Calculated properties

[r²SCAN+rVV10] one H2O molecule on free-standing pristine monolayer InSe, translocation transition state (remark: bonds of the sheet break open; within the noise): real wavenumber along the path with the sheet held still = 61 cm-1